According to r²SCAN, Bi4Ba3O12 in Im-3m has a crystal density of 7.61 g/cc, an energy relative to competing phases of 22 meV atom⁻¹, a cohesive energy (E_coh) of 4.31 eV per atom and a total density of states (TDOS) at E_F of 0.08 per eV per atom.
According to r²SCAN, Co2Ca2I in P63/mmc has a crystal density of 4.48 g/cc, an energy relative to competing phases of 52 meV atom⁻¹, a cohesive energy (E_coh) of 3.48 eV per atom and a total density of states (TDOS) at E_F of 0.30 per eV per atom.
As measured, CdGa2Te4 (I-4) has a density of 5.77 g/cm³ (defect chalcopyrite). According to r²SCAN, defect chalcopyrite cadmium gallium telluride has a crystal density of 5.50 g/cc, an energy relative to competing phases of -16 meV atom⁻¹ and a cohesive energy (E_coh) of 2.73 eV per atom.
According to r²SCAN, Ba2CaUO6 in P21/c has a crystal density of 6.58 g/cc, an energy relative to competing phases of -52 meV atom⁻¹ and a cohesive energy (E_coh) of 6.26 eV per atom.